DFT results

[HISS] H_i in a-In-Hf-Zn-O (In:Hf:Zn = 3:1:2) (remark: a learned potential made the glass; the activation energy is too high, to judge by measurements on In-Ga-Zn oxides): std. dev. over samples of the long-range hopping barrier from the deepest site, charge +1 = 0.21 eV
[HSE06 hybrid DFT] H_i defect in amorphous Ga-Zn oxide, cation ratio Ga:Zn = 1:5 (remark: a learned potential made the glass; the activation energy is too high, to judge by measurements): std. dev. over samples of the long-range hopping barrier from the deepest site, charge +1 = 0.24 eV